{"compound": "Sn₂MoHfS₈", "space_group": "#12", "system": "-0.8% biaxial strain in the (001) plane", "method": "PET-OMAD-S (machine-learned potential)", "V/N [A^3/atom]": 22.0}
{"compound": "cubic TaNaO₃", "space_group": "#221", "method": "PET-OMat-S (machine-learned potential)", "polycrystalline longitudinal elastic wave velocity v_l [km s⁻¹]": 7.141, "transverse acoustic velocity v_T in polycrystalline form [km s⁻¹]": 4.055, "elastic Debye temperature θ_D [K]": 576.7}
{"compound": "Pd₂KCs₃H₄", "space_group": "#38", "system": "on the lattice of Cs3RbPd2H4", "method": "LDA+SOC", "calculated minimum direct band gap [eV]": 0.903}
{"compound": "In₆AgBa", "space_group": "#123", "method": "SOGGA", "enthalpy of formation [eV per atom]": -0.26}
{"compound": "D022 Al₃V", "system": "+1% biaxial strain in the (110) plane", "method": "DFT (PBEsol)", "density of states within about 0.2 eV of the Fermi energy [states/eV per atom]": 0.257, "average Fermi velocity [10⁵ m/s]": 1.996, "strain energy per atom [meV/atom]": 2.849, "⟨σ_∥⟩ (tension positive) [GPa]": 3.170}
{"compound": "ZnPd₃Sc₄", "space_group": "#123", "method": "MACE-MPA-0 (machine-learned potential)", "V/N [A^3/atom]": 18.3}
{"compound": "Ni₂LaC₄", "space_group": "#141", "method": "PBEsol+DMFT", "highest long-lived on-site d-electron moment in the paramagnetic (PM) phase [μB]": 0.042, "maximum instantaneous local moment of a d shell [μB]": 0.925, "quasiparticle mass renormalization": 1.063}
{"compound": "MoMg₂O₅", "space_group": "#63", "method": "WC", "V/N [A^3/atom]": 12.1}
{"compound": "MnRuRhGe", "space_group": "F-43m", "method": "DFT (PBEsol)", "bulk modulus B [GPa]": 238}
{"compound": "PdPtCo₂Si₂", "space_group": "#115", "method": "DFT (PBEsol)", "calculated band-gap energy [eV]": 0.00}
{"compound": "TiScGeN", "space_group": "#164", "method": "DFT (PBEsol)", "V/N [A^3/atom]": 13.7}
{"compound": "CrNbTi₂C₃", "space_group": "#8", "system": "on the lattice of Ti2TaNbC3", "method": "TM", "density of states within about 0.2 eV of the Fermi energy [states/eV per atom]": 0.381, "spin polarization near the Fermi level [%]": 2.45, "largest local magnetic moment (spin contribution) [μB]": 1.485}